Calculated properties

* LaCa$_2$LiSe$_4$ (space group P2/m): r²SCAN+rVV10 hole mass (at 9° from the normal to the bc plane) 0.57 m_e, hole mass (at 9° from c) 1.4 m_e, hole mass (along b) 2.3 m_e
* H$_2$ClI (space group Cm): r²SCAN+rVV10 hole mass (along b) 0.72 m_e, hole mass (along a) 1.1 m_e
* C$_8$H$_2$I$_3$NO$_4$Pb (space group P3$_1$): r²SCAN+rVV10 hole mass (in the ab plane) 2.2 m_e, hole mass (along c) 4.0 m_e
* Zn(NH$_3$)CO$_3$ (space group Pna2$_1$): r²SCAN+rVV10 hole mass (along b) 3.3 m_e, hole mass (along a) 5.8 m_e, hole mass (along c) 6.6 m_e
* SnLa$_2$O$_5$ (space group Pnma): r2SCAN hole mass (along c) 3.1 m_e, hole mass (along a) 6.8 m_e, hole mass (along b) 14 m_e
* Bi$_2$O$_2$ICl (space group P4mm): r²SCAN+rVV10 hole mass (in the ab plane) 0.52 m_e
* AuLaOTe (space group P4/nmm): r2SCAN hole mass (in the ab plane) 0.35 m_e, hole mass (along c) 1.3 m_e
* AuGdSe$_2$ (space group P$\bar{4}$2$_1$m): r2SCAN hole mass (in the ab plane) 0.73 m_e, hole mass (along c) 0.58 m_e
* MnCuNa$_2$Cl$_6$ (space group P1): r²SCAN+U hole mass (at 6° from c) 5.8 m_e, hole mass (at 13° from b) 12 m_e
* PtSrBaO$_3$ (space group C2/m): r2SCAN hole mass (along b) 0.85 m_e, hole mass (along c) 3.5 m_e, hole mass (normal to the bc plane) 32 m_e
* GaS (space group R-3m): r²SCAN+rVV10 hole mass (in the ab plane) 2.3 m_e, hole mass (along c) 0.20 m_e
* LiTlZrCl6 (space group P-31c): r²SCAN+rVV10 hole mass (in the ab plane) 0.98 m_e, hole mass (along c) 0.66 m_e
* CsCO (space group I4/mmm): r2SCAN hole mass (in the ab plane) 4.0 m_e, hole mass (along c) 6.5 m_e
* neodymium oxytungstate (space group C2/c): r2SCAN hole mass (along c) 0.92 m_e
* SnK$_2$S$_6$O$_{21}$ (space group P$\bar{3}$): r2SCAN hole mass (in the ab plane) 46 m_e
* BiSrF$_5$ (space group C2/c): r2SCAN hole mass (at 18° from the normal to the bc plane) 1.1 m_e, hole mass (at 18° from c) 2.7 m_e